{"formula": "white tin (Sn)", "case": "mu star: 0.09", "xc": "linear response in PBEsol", "electron-phonon mass enhancement parameter λ": 0.76, "expt.": "electron–phonon coupling constant = 0.72 (tunnelling)"}